First-principles data

Hg3Tl2Se4 (space group C2/c)
functional: AM05
unit-cell parameter a: 12.210 angstrom
lattice parameter b: 6.905 angstrom
c: 13.604 angstrom
unit cell parameter beta: 115.40 °